First-principles data

MgZnO$_2$ (Pmmm, No. 47), $\mathrm{Au_{Mg}}$ (site 1 of 2), 1 out of 12 by revPBE (remark: doubtful: it includes the strain energy of another functional's geometry) => substitution energy 7.3 eV
RuIn$_3$ (P4$_2$/mnm, No. 136) by r²SCAN => volume 23 Å³/atom
lithium tetrachlorogallate (C2/m, No. 12), ultrathin sheet, thickness of 2 layers by PBEsol+D3(BJ) => calculated band gap 3.1 eV
Sn2SeS3, neutral S-on-Se antisite in a sheet, 36-atom cell by r²SCAN => ionization potential 6.9 eV
K$_3$ZnH$_5$ (I4/mcm, No. 140), $\mathrm{Sr_{K}}$ (10-fold site), 1 out of 12 by GGA-PBEsol => lattice constant a 7.216 Å, lattice constant c 11.17 Å, mean distance from the doped site to its 10 nearest neighbours 2.820 Å, change in volume per atom -1.945 %
CdHg$_3$SeTe$_3$ (Cm, No. 8) by r²SCAN => formation energy -0.3 eV/atom
Ga$_4$SbAs$_3$ (P$\bar{4}$3m, No. 215) by PET-OMat-S (machine-learned potential) => volume 25 Å³/atom
Ge2STe (Cm), (010) surface, 6.0 Å film by GGA-PBE => electron affinity 4.2 eV